Computed values

Within LDA+SOC, tetragonal Ru2CoCuAl4 in #99 is found to have an electronic DOS in a window of about ±0.2 eV centered on the Fermi energy of 0.532 states/eV per atom and a largest atomic spin magnetic moment of 0.028 μ_B. The (001) face of monoclinic NiV2O6 (nickel(II) metavanadate) in #15 (film thickness 5.3 Å) was studied in r2SCAN+rVV10, where its largest atomic spin magnetic moment equals 1.644 μ_B. The point defect Sn_{Si} in cubic monocalcium silicate perovskite in #221 (site fraction 1/8) was studied in r2SCAN+rVV10 (remark: doubtful: it includes the strain energy of another functional's geometry), where its ΔE_sub equals 4.71 eV. Within HSE06, the neutral point defect V_{Be} (14-fold site) in tetragonal Be12Nb in #139 (52-atom simulation cell, Nb-rich chemical potentials) (remark: doubtful: it includes the strain energy of another functional's geometry) is found to have a ΔEf of 1.61 eV. the (110) orthorhombic Ag3SiTe4 surface in #31 (film thickness 11.3 Å) was studied in LDA, where its electronic DOS in a window of about ±0.2 eV centered on the Fermi energy equals 0.620 states/eV per atom. tetragonal HfNb2Si2 in #127 was studied in HISS+SOC, where its calculated energy band gap equals 0.00 eV. Within vdW-DF, the (001) cubic SrPdSi surface in #198 (film thickness 13.0 Å) is found to have a work function Φ of 2.85 eV. Within HSE06, Hf3Zr3FeSe2 in P31m is found to have a calculated energy band gap of 0.00 eV. the (110) monoclinic BaCoTaO5 surface in #15 (film thickness 10.6 Å) was studied in HSE06, where its largest atomic spin magnetic moment equals 2.956 μ_B. Within HSE06, the (001) surface of Rb2CuCl2Br2 in Cmce (7.1 Å film) is found to have a total magnetic moment per atom of 0.14 μB/atom. Within PET-OMat-S (machine-learned potential), tetragonal CaFeNiAs2 in #119 (remark: not the ground state; without LO-TO splitting) is found to have a maximum zone-center phonon frequency (no LO-TO splitting) of 266 cm⁻¹. Within SevenNet-0 (machine-learned potential), the point defect Sb_{S} in chalcopyrite copper thiogallate (site fraction 1/16) is found to have a ΔE_sub of 1.86 eV. The point defect Br_{O} (site 3 of 3) in orthorhombic MgSeO4 (magnesium selenate) in #62 (site fraction 1/32) was studied in r²SCAN, where its ΔE_sub equals 3.56 eV. monoclinic SiTe2 (silicon ditelluride) in #15 was studied in B3PW91, where its calculated energy band gap equals 1.25 eV. The point defect Ga_{Zn} in tetragonal ZnCN2 (zinc carbodiimide) in #122 (site fraction 1/12) was studied in LDA (remark: doubtful: it includes the strain energy of another functional's geometry), where its ΔE_sub equals 1.61 eV. The neutral point defect V_{S} (4-fold site) in orthorhombic Sc2HfS4 in #65 (supercell size: 28 atoms, reference: pure elements) was studied in HSE06 (remark: doubtful: it includes the strain energy of another functional's geometry), where its ΔEf equals 4.23 eV.